Computed values

At the r2SCAN level, CsNa2AuO2 (Pnnm) shows a c-axis electron effective mass of 0.34 mₑ, an electron effective mass along the a axis of 0.52 mₑ and a m_e* along b of 12 mₑ.
According to r2SCAN+rVV10, Ba5Bi2O2 (C2/m) has a conduction-band effective mass at 23° from [101] of 0.51 mₑ, a conduction-band effective mass at 8° from [10−1] of 1.0 mₑ and a m_e* along b of 4.5 mₑ.